Simulation summary

| compound | symmetry | functional | bulk modulus [GPa] |
|---|---|---|---|
| RuHfSr2O6 | Fm-3m | r2SCAN | 183 |
| SrPuO4 | C2/m | r2SCAN | 134 |
| CaSrN | C2/m | r²SCAN+rVV10 | 32 |
| C13H14Co | Pc | r²SCAN+rVV10 | 13 |